NbAu2Ag (R3m), (11-20) surface, 4.4 Å film | HSE | calculated energy band gap 0.00 eV